According to r2SCAN+rVV10, monoclinic (P21/c) HfO2 with Eu on 6.25% of the cation sites and compensating vacancies on 1.56% of the O sites (stress-free, one quasi-random Hf30Eu2O63 cell) has an average Bader charge of Eu of 2.21 e.
At the DFT (r2SCAN) level, an O atom (bonded to 1 In and 2 Ga; 3.14 Å from the defect) at an O vacancy holding one H (charge -1; as H on metal; the missing O was bonded to 2 Ga and 1 Zn; nearest metals Ga at 1.5 Å, Ga at 1.6 Å, Zn at 2.0 Å, Ga at 3.5 Å and Zn at 3.5 Å) in amorphous In-Ga-Zn oxide (In:Ga:Zn = 1:3:2) (remark: such values missed their lab check; a learned potential made the glass; metals trap two of the electrons, and in HSE06 such forms are almost never as stable as charge +1) shows an electric quadrupole coupling constant C_Q of the O-17 nucleus of 4.92 MHz and a quadrupolar asymmetry of 0.37.